Simulation summary

rVV10 gives PtTiS2Se2 in P-3m1 a second-order elastic constant C33 of 37.49 GPa, a second-order elastic constant C44 of 18.65 GPa and a Poisson's ratio from the Hill-averaged bulk and shear moduli of 0.239.
PBEsol predicts that Zn2CuNiPt2Ti2 in P-4m2 has a second-order elastic constant C33 of 188.2 GPa, a second-order elastic constant C44 of 90.54 GPa, a Poisson's ratio from the Hill-averaged bulk and shear moduli of 0.421, a vL (polycrystal) of 4.496 km/s, a polycrystalline shear wave velocity of 1.664 km/s and a Debye temperature derived from elastic moduli of 235.0 K.
PBEsol gives CuCs5Sb2 in R-3m a second-order elastic constant C33 of 36.25 GPa, a second-order elastic constant C44 of 3.03 GPa, a Poisson's ratio from the Hill-averaged bulk and shear moduli of 0.343, a vL (polycrystal) of 2.109 km/s, a polycrystalline shear wave velocity of 1.030 km/s and a Debye temperature derived from elastic moduli of 98.86 K.
PBEsol gives Cu6WTi2 in P6/mmm a second-order elastic constant C33 of 344.9 GPa, a second-order elastic constant C44 of 55.49 GPa, a Poisson's ratio from the Hill-averaged bulk and shear moduli of 0.296, a vL (polycrystal) of 5.518 km/s, a polycrystalline shear wave velocity of 2.968 km/s and a Debye temperature derived from elastic moduli of 423.0 K.
PBEsol gives Ir2NbAlCa in I-4m2 a second-order elastic constant C33 of 239.7 GPa, a second-order elastic constant C44 of 33.73 GPa, a ħω_p (directional average) of 3.462 eV, a Drude ħω_p (ab-plane component) of 3.363 eV, a c-axis Drude plasma frequency of 3.652 eV and a ρ × λ (directional average) of 14.66 10⁻¹⁶ Ω m².
PBEsol gives Au2MgSc in P4/mmm a second-order elastic constant C33 of 119.6 GPa, a second-order elastic constant C44 of 52.47 GPa, a ħω_p (directional average) of 6.375 eV, a Drude ħω_p (ab-plane component) of 6.179 eV, a c-axis Drude plasma frequency of 6.749 eV and a ρ × λ (directional average) of 9.572 10⁻¹⁶ Ω m².
PBEsol gives sodium hexafluoroarsenate(V) in R-3 a second-order elastic constant C33 of 21.74 GPa, a second-order elastic constant C44 of 13.58 GPa, a Poisson's ratio from the Hill-averaged bulk and shear moduli of 0.118, a vL (polycrystal) of 2.422 km/s, a polycrystalline shear wave velocity of 1.594 km/s and a Debye temperature derived from elastic moduli of 211.2 K.
PBEsol predicts that W2InScO8 in P-3m1 has a second-order elastic constant C33 of 40.33 GPa, a second-order elastic constant C44 of 12.71 GPa, a Poisson's ratio from the Hill-averaged bulk and shear moduli of 0.303, a vL (polycrystal) of 3.512 km/s, a polycrystalline shear wave velocity of 1.869 km/s and a Debye temperature derived from elastic moduli of 238.1 K.